At the GGA-PBEsol level, Hg2 Si1 Te4 (I-42m, tetragonal) shows a me* of 0.08 m0.

According to PBEsol+D3, Al5P3As2 (Imm2) (remark: doubtful) has a me* of 0.32 m0.

At the r2SCAN+D3(BJ) level, Ca8 S1 Se1 Te6 (Pmm2, orthorhombic) shows a me* of 0.53 m0.

At the r²SCAN level, Ge3 S1 Se3 Sn3 Te2 (Cm, monoclinic) (remark: doubtful) shows a me* of 0.16 m0.

At the GGA-PBEsol level, BaTiP2S8 (P-3) shows a me* of 1.42 m0.

At the DFT-LDA level, Ca3 F8 Hg1 (Pm-3m, cubic) shows a me* of 0.59 m0.

According to r²SCAN, Al4 In1 P5 (R3m, rhombohedral) has a me* of 0.34 m0.

At the PBEsol+D3 level, AlGa3Se4F4 (P3m1) shows a me* of 0.22 m0.

According to TASK, Cd1 K1 Li1 Te2 (I-4m2, tetragonal) has a me* of 0.26 m0.

According to WC, Cd2 Cs2 S4 Sr1 (C2/m, monoclinic) has a me* of 0.28 m0.

According to TASK, Ac1 Cs1 S1 Se1 (P2/m, monoclinic) (remark: doubtful) has a me* of 0.59 m0.

At the DFT-LDA level, Al1 In1 N2 (P3m1, trigonal) shows a me* of 0.16 m0.

According to HSE06+D3(BJ), Hf1 S4 Sn1 (R3m, rhombohedral) has a me* of 1.03 m0.

At the r2SCAN+D3(BJ)-ATM level, NaPtPS2O2 (Ima2) (remark: doubtful) shows a me* of 1.50 m0.

According to r²SCAN, Zr2TiS3Se3 (R3) has a me* of 0.67 m0.

At the AM05 level, Li1 P1 Ru1 Ti1 (F-43m, cubic) shows a me* of 0.66 m0.

According to DFT-LDA, Mg2 O7 Sr1 Ti2 (Imm2, orthorhombic) has a me* of 2.21 m0.

At the HSE level, Ag1 Cd2 In1 O4 (I-42m, tetragonal) shows a me* of 0.16 m0.

At the DFT-LDA level, Pb4SSeTe2 (R-3m) (remark: doubtful: the gap is so narrow that the bands may be inverted) shows a me* of 0.10 m0.

At the HSE level, Pb3Sn2S3Se2 (R3m) (remark: doubtful) shows a me* of 0.12 m0.

At the r²SCAN level, BaCaAuP (F-43m) shows a me* of 0.17 m0.

At the HSE level, InGaBi2O8 (P-1) shows a me* of 0.22 m0.

According to vdW-DF-cx, Ge4 S1 Se1 Te2 (R3m, rhombohedral) has a me* of 0.29 m0.

According to r²SCAN, Ca2MgH6 (P-3m1) has a me* of 0.49 m0.